Computed values

## Zr2Si (space group No. 140), chromium dopant on a zirconium site, 25% Cr
PBEsol+DMFT results
largest lasting moment of a d shell in the paramagnet: 2.737 μB
largest instantaneous moment of a d shell: 3.287 μB

## FeAuSb4 (space group P21/c), (001) surface, 12.9 Å film
HSE12 results
remark: doubtful
electron affinity: 3.98 eV

## TiIrP (space group No. 189)
vdW-DF2 results
remark: doubtful: it includes the strain energy of another functional's geometry
formation energy: -0.67 eV/atom

## Zr6RuSi2 (space group No. 189)
r2SCAN-L results
calculated band gap: 0.00 eV

## Mn3Ge (space group P63/mmc), (0001) surface, 4.1 Å film
MACE-MPA-0 (machine-learned potential) results
surface energy: 1.49 J/m2

## pyrochlore Eu2Sn2O7
vdW-DF2 results
density of states within about 0.4 eV of the Fermi level: 0.551 states/eV per atom
spin polarisation near the Fermi level: 99.55 %
largest spin moment on one atom: 5.985 μB

## V5Al4 (space group No. 139)
PET-OMat-S (machine-learned potential) results
elastic constant C44: 99.46 GPa
Poisson's ratio (Hill average): 0.310
longitudinal speed of sound in a polycrystal: 6.747 km/s
transverse speed of sound in a polycrystal: 3.542 km/s
elastic Debye temperature: 485.5 K

## Hf4S7Se, neutral S vacancy (site 4 of 7) in a sheet, 36-atom cell
hybrid DFT (HSE06) results
remark: doubtful
work function: 4.74 eV